DFT results

Q: What does HSE06 on r2SCAN+rVV10 geometries give for perovskite-phase BaTiO3 with 1 titanium substituted for barium and 1 barium vacancy for every 8 formula units (stress-free, lowest-energy arrangement identified) (remark: not checked against measurements)?
A: The energy relative to 0.75 perovskite BaTiO3 + 0.375 rutile TiO2 is 307.9 meV per formula unit.